First-principles data

According to r2SCAN, the (101) surface plane of ordered Ta0.2Nb0.8Mn (P4/mmm, no. 123) (film thickness 5.9 Å) has an electronic DOS in a window of about ±0.2 eV centered on the Fermi energy of 0.809 states/eV per atom.
According to r2SCAN, the (101) surface plane of GaZn4Pt5 (P4/mmm, no. 123) (film thickness 8.4 Å) (remark: doubtful: the cells may differ in a second way, such as a distortion that only some of them made, so their differences needn't come from the stated change) has an electronic DOS in a window of about ±0.2 eV centered on the Fermi energy of 0.274 states/eV per atom.